We ran optB88-vdW on a Ni(Pd) center in PdSe2 (space group Pa-3) (site fraction 1/8) and found that its density of states within about 0.4 eV of the Fermi level is 0.588 states/eV per atom.
When a neutral V(Sn) center in AgSn2 (space group I4/mmm) (27-atom supercell) is calculated with DFT (PBEsol), the density of states within about 0.4 eV of the Fermi level is 0.419 states/eV per atom.
When a Te(P) center (4-fold site) in WP2 (space group Cmc2_1) (site fraction 1/24) is calculated with DFT (PBEsol), the density of states within about 0.4 eV of the Fermi level is 0.194 states/eV per atom.
We ran MS0 on an Au(Ni) center (3-fold site) in Ti4NbNi3Ge4 (space group Pm) (site fraction 1/6) and found that its density of states within about 0.4 eV of the Fermi level is 0.647 states/eV per atom.
We ran DFT (PBEsol) on Cs2AgPbCl6 (space group I4/m) and found that its density of states within about 0.4 eV of the Fermi level is 0.166 states/eV per atom.
When Y2Cu3Si (space group Pmm2) is calculated with r2SCAN+SOC, the density of states within about 0.4 eV of the Fermi level is 0.560 states/eV per atom.
We ran r2SCAN+SOC on a neutral V(P) center in RhP3 (space group Im-3) (32-atom supercell) and found that its density of states within about 0.4 eV of the Fermi level is 0.168 states/eV per atom.
When a Sb(Co) center in L12 TaCo3 (space group Pm-3m) (site fraction 1/24) is calculated with HSE06 hybrid DFT, the density of states within about 0.4 eV of the Fermi level is 0.374 states/eV per atom.
We ran DFT (PBEsol) on YCu11Zn (space group P-1) and found that its density of states within about 0.4 eV of the Fermi level is 0.372 states/eV per atom.
When Zr3AlS (space group Cmcm) is calculated with TM, the density of states within about 0.4 eV of the Fermi level is 0.689 states/eV per atom.
When an Al(Ga) center in BaMg2Ag2Ga2 (space group R-3m) (site fraction 1/8) is calculated with HSE06 hybrid DFT, the density of states within about 0.4 eV of the Fermi level is 0.457 states/eV per atom.
We ran PBEsol+SOC on B2 PdCu (space group Pm-3m) and found that its density of states within about 0.4 eV of the Fermi level is 1.149 states/eV per atom.
We ran r2SCAN+SOC on Al substituting for Si in TaIrSi (space group Pnma) (1 in 8) and found that its density of states within about 0.4 eV of the Fermi level is 0.331 states/eV per atom.
We ran DFT-LDA on V2S (space group P4/nmm) and found that its density of states within about 0.4 eV of the Fermi level is 0.741 states/eV per atom.
We ran vdW-DF3-opt2 on V2AlC MAX phase and found that its density of states within about 0.4 eV of the Fermi level is 0.559 states/eV per atom.
When TiRhCu (space group I4mm) is calculated with DFT-LDA, the density of states within about 0.4 eV of the Fermi level is 0.613 states/eV per atom.
When Rh5Sn7 (space group I4mm) is calculated with OFR2, the density of states within about 0.4 eV of the Fermi level is 0.426 states/eV per atom.
We ran HSE06 hybrid DFT on Pd11SiIn4 (space group C2) (far pair) and found that its density of states within about 0.4 eV of the Fermi level is 0.278 states/eV per atom.
When a neutral Ti vacancy in BaTiRhP2 (space group I-4m2) (25-atom cell) is calculated with vdW-DF-C09, the density of states within about 0.4 eV of the Fermi level is 0.586 states/eV per atom.
When BaCaMgZn (space group F-43m) is calculated with optB88-vdW, the density of states within about 0.4 eV of the Fermi level is 0.826 states/eV per atom.
When KLaFe2O6 (space group P4/mmm) is calculated with MS1, the density of states within about 0.4 eV of the Fermi level is 0.233 states/eV per atom and the largest spin moment on one atom is 3.246 μB.
We ran DFT-LDA on a Nb(Ta) center in TaMoAs4 (space group Cm) (site fraction 1/6) and found that its density of states within about 0.4 eV of the Fermi level is 0.442 states/eV per atom.
When Se substituting for S in 1T-NbS2 (space group P-3m1) (2.78% Se) is calculated with HSE06+D3(BJ) (remark: doubtful: the cells may differ in a second way, such as a distortion that only some of them made, so their differences needn't come from the stated change), the density of states within about 0.4 eV of the Fermi level is 0.302 states/eV per atom.
We ran r2SCAN+SOC on a neutral V(Sb) center in Zr6GeSb2 (space group P31m) (27-atom supercell) and found that its density of states within about 0.4 eV of the Fermi level is 0.602 states/eV per atom.